{"formula": "CsRbPdSe2", "sg": "C2/m", "case": "C2/m ordered phase, 43% dissimilar pairs", "xc": "r²SCANh", "remark": "doubtful: it includes the strain energy of another functional's geometry", "E_rel (reference: C2/m ordering, 71% unlike pairs) [meV atom⁻¹]": -3.786}
{"formula": "C3H8ClNO4", "sg": "P21/c", "xc": "rVV10", "electron effective mass [m_0]": 1.39}